rev-vdW-DF2 gives bare cubic TaN(100), distorted (remark: a soft, vacancy-free slab, unlike the real crystal) a work function of 3.69 eV. r2SCAN+rVV10//rev-vdW-DF2 predicts that diplatinum silicide (103) (space group I4/mmm) (outer planes as cut: Pt/Si/Pt/Pt at depths of 0.0/0.4/0.9/1.8 Å, axes: 4.0 × 4.0 × 6.0 Å) (remark: not checked against measurements) has a work function of 5.14 eV. Measurements on Pt2Si (I4/mmm) find a work function of 5.6 eV (approximate mid-value of reported values).